{"compound": "clean (100)-oriented tungsten surface", "system": "recoil ejection of W from the surface, PKA: outermost W, 9 W-W bonds to the surface, recoil energy 13.4 eV at polar angle 25° from the outward normal, random unblocked azimuth, 0.80 nm² cell, 0 K, single MD trajectory", "method": "r²SCAN molecular dynamics", "force pulling the W atom back toward the surface at 17.44 fs [eV/Å]": 3.44, "force pulling the W atom back toward the surface at 32.99 fs [eV/Å]": 3.23, "force pulling the W atom back toward the surface at 49.53 fs [eV/Å]": 3.06, "force pulling the W atom back toward the surface at 70 fs [eV/Å]": 2.92, "force pulling the W atom back toward the surface at 94.9 fs [eV/Å]": 2.37, "force pulling the W atom back toward the surface at 121.36 fs [eV/Å]": 2.05}